Calculated properties

* (110)-oriented Pd3Co surface (space group P4/mmm), 7.6 Å thick film: hybrid DFT (HSE06) electron work function 4.8 eV
* (11-20)-oriented AuNi2PtSc4 surface (space group R-3m), 4.6 Å thick film: r²SCAN+rVV10 electron work function 3.4 eV
* (010)-oriented Au3LaSr surface (space group Cmcm), 14.3 Å thick film: DFT (r2SCAN) (remark: doubtful) electron work function 2.6 eV
* (10-10)-oriented In3PtIr2Mg3 surface (space group P-62m), 6.6 Å thick film: vdW-DF-C09 electron work function 4.1 eV
* HfAu4Ga, (100) film, about 7 Å thick ({110} on the underlying tetragonal axes): DFT (PBEsol) electron work function 4.8 eV
* RhCo (space group I41/amd), (110) surface, 9.0 Å film: DFT-LDA electron work function 4.8 eV
* (100)-oriented ZnPt7Si2 surface (space group I4/mmm), 5.9 Å thick film: DFT (r2SCAN) electron work function 5.1 eV
* Mg4Sc5Al (space group P4/mmm), (110) surface, 5.0 Å film: DFT (PBEsol) electron work function 3.7 eV
* Y4Ga2O (space group I4/mmm), (100) surface, 4.5 Å film: DFT (PBEsol) (remark: doubtful: the cells may differ in a second way, such as a distortion that only some of them made, so their differences needn't come from the stated change) electron work function 2.7 eV
* (110)-oriented ZnIr2Zr surface (space group Fm-3m), 4.4 Å thick film: hybrid DFT (HSE06) electron work function 4.2 eV
* TaPtZn2 (space group P4mm), (110) surface, 8.0 Å film: HSE03+SOC electron work function 4.5 eV
* (100)-oriented AgSrBa2 surface (space group Pnma), 8.5 Å thick film: r²SCAN+SOC electron work function 2.2 eV
* (11-20)-oriented ZrHfCSb surface (space group P-3m1), 8.5 Å thick film: DFT (r2SCAN) electron work function 4.0 eV
* Nb2GaC MAX phase (space group P63/mmc), (11-20) surface, 4.7 Å film: DFT (PBEsol) electron work function 3.7 eV
* PdRbF6, thin (11-20)-oriented layer, slab thickness of about 8 Å, surface indexed in the ordered cell: DFT (PBEsol) electron work function 8.7 eV
* Li2AuSn2 (space group I41/amd), (001) surface, 19.6 Å film: BEEF-vdW electron work function 4.0 eV
* (001)-oriented Pt12W surface (space group Im-3), 3.7 Å thick film: hybrid DFT (HSE06) electron work function 5.3 eV
* MoB, (100) film, about 8 Å thick: hybrid DFT (HSE06) electron work function 4.4 eV
* (010)-oriented GaAuCa2 surface (space group Amm2), 8.2 Å thick film: DFT (PBEsol) electron work function 3.1 eV
* (11-20)-oriented PtCaP surface (space group P-6m2), 4.0 Å thick film: v2-sregTM electron work function 4.0 eV
* TaNb4Mo5 (space group P4/mmm), (110) surface, 6.8 Å film: DFT (PBEsol) electron work function 4.7 eV
* Pd5Zn2Si (space group Pbam), (100) surface, 13.4 Å film: HSE12s electron work function 4.5 eV
* Ti8In (space group I4/mmm), (001) surface, 3.9 Å film: HISS electron work function 3.6 eV
* (311)-oriented beta-W surface, 3.6 Å thick film: DFT (PBEsol) electron work function 4.7 eV; vs expt.: W (bcc, Im-3m): work function 4.5 eV (single crystal, (311) face, probe-hole field emission microscopy)